{"compound": "rocksalt columbium carbide", "space_group": "Fm-3m", "method": "r²SCAN", "r2SCAN product of volumetric thermal expansion coefficient and isothermal bulk modulus at 300 K [MPa/K]": 5.87}
{"compound": "Bi2MgNa4", "space_group": "R3m", "method": "r²SCAN+rVV10", "r2SCAN product of volumetric thermal expansion coefficient and isothermal bulk modulus at 300 K [MPa/K]": 2.48, "(∂T/∂P)_S at 300 K (r2SCAN+vdW) [K/GPa]": 21.1}
{"compound": "strontium disulfide", "space_group": "P4/mbm", "method": "r²SCAN", "r2SCAN product of volumetric thermal expansion coefficient and isothermal bulk modulus at 300 K [MPa/K]": 2.30, "adiabatic temperature rise per unit pressure at 300 K from r2SCAN [K/GPa]": 8.6}
{"compound": "HfTiRe2", "space_group": "Fm-3m", "method": "r²SCAN", "r2SCAN product of volumetric thermal expansion coefficient and isothermal bulk modulus at 300 K [MPa/K]": 4.38, "absolute value of the r²SCAN mean coefficient of linear thermal expansion (CLTE) at 300 K [ppm/°C]": 6.5}
{"compound": "cubic lithium zinc antimonide", "method": "r²SCAN", "r2SCAN product of volumetric thermal expansion coefficient and isothermal bulk modulus at 300 K [MPa/K]": 2.48, "absolute value of the r²SCAN mean coefficient of linear thermal expansion (CLTE) at 300 K [ppm/°C]": 18.0}
{"compound": "Ru2TiSi", "space_group": "Fm-3m", "method": "r²SCAN", "r2SCAN product of volumetric thermal expansion coefficient and isothermal bulk modulus at 300 K [MPa/K]": 5.11, "absolute value of the r²SCAN mean coefficient of linear thermal expansion (CLTE) at 300 K [ppm/°C]": 6.5}
{"compound": "ScZr", "space_group": "Pmmn", "method": "r²SCAN", "r2SCAN product of volumetric thermal expansion coefficient and isothermal bulk modulus at 300 K [MPa/K]": 1.49}
{"compound": "half-Heusler IrZrSb", "method": "r²SCAN", "r2SCAN product of volumetric thermal expansion coefficient and isothermal bulk modulus at 300 K [MPa/K]": 3.14, "absolute value of the r²SCAN mean coefficient of linear thermal expansion (CLTE) at 300 K [ppm/°C]": 6.5}
{"compound": "NbKS2", "space_group": "P63/mmc", "method": "r²SCAN", "r2SCAN product of volumetric thermal expansion coefficient and isothermal bulk modulus at 300 K [MPa/K]": 2.30}
{"compound": "AlB2-type TiB2", "space_group": "P6/mmm", "method": "r²SCAN", "r2SCAN product of volumetric thermal expansion coefficient and isothermal bulk modulus at 300 K [MPa/K]": 3.75}
{"compound": "strontium hydride chloride", "space_group": "P4/nmm", "method": "r²SCAN", "r2SCAN product of volumetric thermal expansion coefficient and isothermal bulk modulus at 300 K [MPa/K]": 2.54}